DFT results

| crystal | case | functional | net Bader charge on the adsorbate [e] | work function change on adsorption [eV] | highest harmonic wavenumber of the adsorbate [cm-1] |
|---|---|---|---|---|---|
| RuO* on I-precovered Ru(0001), 5.9 I nm⁻² | A = 1.02 nm² | rev-vdW-DF2 | -0.35 | 0.14 | 609 |